{"formula": "zinc blende cadmium sulfide", "sg": "F-43m, No. 216", "case": "O at an interstitial site", "xc": "DD-RSH-CAM", "remark": "a lower state may be missing; this method missed its lab check", "highest stable charge [e]": 1}
{"formula": "bimolecular oxidative-addition reaction between Pt(PF3)3(g) and H2O(g) producing PtH(OH)(PF3)3(g)", "xc": "ωB97X-D3(BJ)", "remark": "a species has a lower, rearranged form", "Hirshfeld charge on the Pt in the product [e]": 0.15}
{"formula": "amorphous InGaZnO4", "case": "O atom (bonded to 1 In, 1 Ga and 2 Zn; 2.93 Å from the defect) at interstitial H (charge -1; as H on metal; nearest metals Ga at 1.7 Å, Zn at 1.8 Å, Ga at 2.9 Å, Zn at 2.9 Å and Ga at 3.2 Å)", "xc": "DFT-r2SCAN", "remark": "not checked against measurements; a learned potential made the glass; usually not the lowest form at this charge; without the cell's charged background, about 0.2 eV higher per unit of positive charge; with the core hole its sign may differ", "initial-state O 1s binding-energy shift (relative to its element's mean in the defect-free film) [eV]": 0.15, "initial-state O 1s binding-energy shift (relative to the same atom without the defect) [eV]": -0.07}
{"formula": "clean TiN(100)", "case": "C atom (bonded to 2 O and C) of intact adsorbed EtCOOH, coverage 0.86 per nm²", "xc": "RPBE ΔSCF on r2SCAN+rVV10 geometries", "remark": "not checked against measurements; at best metastable, as a reacted form is lower", "core-level C 1s binding-energy shift (relative to C bonded to 2 O and C in gaseous EtCOOH, after adding the adsorbate-free surface's work function) [eV]": -4.58}
{"formula": "molybdenum (Mo)", "sg": "Im-3m, No. 229", "case": "randomly distributed H interstitials, 12.0 per 100 lattice sites", "xc": "r2SCAN on PBEsol geometries", "rough share of the projected density of states at the Fermi level (on Mo) [%]": 100, "rough share of the projected density of states at the Fermi level (on H) [%]": 0.0}
{"formula": "thermal ALD recipe for PtSi (pulse order: Pt(CH2CHCH2)2, SiH4, H2) on PtSi(011) with Si surface termination (b < a < c cell)", "case": "doses: 10 Pa for 2 s then 100 Pa for 10 s then 100 Pa for 10 s, with 5 s purges", "xc": "a mean-field microkinetic model on rev-vdW-DF2 (worse than guessing on published processes)", "remark": "this model missed its lab check; growth from the precursor alone may be false; the model has no sink for the precursor's carbon, so any that stays limits growth; saturation is unsure, as dense layers rebuild the surface; self-limited growth, off the film's composition", "net Pt growth per cycle (100 °C) [atoms/nm²]": 0.68, "net Si growth per cycle (100 °C) [atoms/nm²]": 0.41}
{"formula": "otherwise H-covered 4H-SiC(11-20)", "case": "reaction H2O(g) → OH* + H* (dissociative adsorption; OH goes to the Si atom and H to the C atom) at two bonded surface atoms (bare Si and bare C), 1.07 nm² cell", "xc": "transition-state theory on rev-vdW-DF2//r2SCAN+rVV10", "remark": "r2SCAN+rVV10 missed its lab check on barriers", "log10 of the rate of crossing the barrier in s⁻¹ (from the gas at 1 Torr, per free site, 1350 °C)": 4.6, "log10 of the rate of crossing the barrier in s⁻¹ (from the gas at 1 Torr, per free site, 1600 °C)": 4.4}
{"formula": "α-PbO2-type TiO2 with 6 Sn substituted for Ti per 8 formula units", "case": "one quasi-random cell, stress-free", "xc": "HSE06 on r2SCAN+rVV10 geometries", "remark": "the same calculation in r2SCAN+rVV10 missed its lab check; these methods wrongly put other TiO2 phases below rutile; the α-PbO2-type cell's phonons weren't tested", "energy relative to the rutile phase [meV per formula unit]": 6.4}
{"formula": "amorphous In-Ga-Zn-O (In:Ga:Zn = 2:1:1)", "case": "In atom (bonded to 6 O at 2.14 to 2.26 Å) (the lower in coupling of 2 such), defect-free, quenched sample 3", "xc": "HSE06 on r2SCAN geometries", "remark": "such values missed their lab check, which had only other elements; a learned potential made the glass", "quadrupole coupling C_Q of ¹¹⁵In [MHz]": -139}
{"formula": "transition state of the gas-phase reaction Al(CH3)3 + Si(OH)3(Si(OH)3) → Al(Si(OH)3)(CH3)2 + Si(OH)3(CH3)", "case": "singlet path, step 1 of 2; second reactant: a molecular model of an oxygen vacancy, which is an Si-Si bond; surface modeled: silica", "xc": "ωB97X-D3(BJ)", "remark": "another of the model's groups binds in the highest saddle, which may lie too low", "Al-C distance (bond that the reaction breaks) [Å]": 2.28, "Al-C Mayer bond order (bond that the reaction breaks)": 0.53, "Si-Si distance (bond that the reaction breaks) [Å]": 2.29, "Si-Si Mayer bond order (bond that the reaction breaks)": 0.90, "Al-Si distance (bond that the reaction forms) [Å]": 3.06, "Al-Si Mayer bond order (bond that the reaction forms)": 0.03}
{"formula": "hexafluoroacetylacetone (enol) adsorbed on bare AlN(10-10)", "case": "coverage 1.08 per nm², reacted: split into C5H2O2F5 (on Al and N) and F (on Al), 1 O-H and 1 C-F bonds opened and 1 O-H bond formed", "xc": "HSE06-D3//r2SCAN+rVV10", "remark": "not checked against measurements; other products may be lower", "reactive adsorption energy from the gas (negative if exothermic) [eV]": -5.54}
{"formula": "H3O⁺-assisted hydrolysis of Si(OH)3–OSi(OH)3 (a cluster mimicking SiO2) at the Si–O bond in water", "case": "3 further explicit waters, etchant at 1 mol/L, associative path", "xc": "LC-ωPBE-D3(BJ)/SMD//B3LYP-D4", "remark": "this method missed its lab check; the change with temperature is unreliable; probably too high, as the hydronium must stay beside the bond", "log10 of the Eyring rate per bond in s⁻¹ (80 °C, 1 mol/L of etchant)": -2.3, "log10 of the Eyring rate per bond in s⁻¹ (160 °C, 1 mol/L of etchant)": -1.4}
{"formula": "monoclinic hafnium oxide", "case": "H at an interstitial site next to F at an interstitial site, net spin 0 μB at charge 0 and 1 μB at charge -1", "xc": "HISS", "remark": "one charge is never the lowest (negative U); the host also self-traps holes; such values missed their lab check", "vertical emission energy if radiative (hole capture at charge -1) [eV]": 5.25}
{"formula": "Ta in place of one Rh atom 1.8 Å below the Rh(100) surface", "xc": "r2SCAN+rVV10 on rescaled rev-vdW-DF2 geometries", "remark": "the same calculation in rev-vdW-DF2 missed its lab check on pure metals", "substitution energy (Ta taken from solid Ta, Rh returned to solid Rh) [eV]": -2.52, "segregation energy (from the like site 3.7 Å deep, negative if this site is favored) [eV]": -0.57}
{"formula": "hydroxylated α-Al2O3(0001), with 15.3 bridging OH per nm²", "case": "N atom (bonded to 2 C and Zr; accepting an H bond from O; one of 3 alike) of intact adsorbed Zr(NMe2)4, coverage 0.73 per nm²", "xc": "r2SCAN on r2SCAN+rVV10 geometries", "Bader charge of N (ground state) [e]": -1.28, "Bader charge of N (with the core hole, counting its charge) [e]": -1.21, "adsorbate's gain of Bader electrons with the core hole (which overstates the charge transfer)": 0.11, "range of the initial-state N 1s shifts over the like atoms (highest less lowest) [eV]": 0.29}
{"formula": "interstitial H atom close to the interface of a-Al2O3 with bixbyite-type In2O3(001)", "case": "4.9 Å into the amorphous Al2O3 from interface 2, bonded to 1 O at charge +1, bonded to 2 Al at charge -1", "xc": "DFT-HSE06", "remark": "one site in one model", "net spin moment (charge state -1) [μB]": 0.00, "length of the H atom's shortest bond, to Al (charge state -1) [Å]": 1.751, "intrinsic atomic orbital (IAO) charge of the H atom (charge state -1) [e]": -0.25}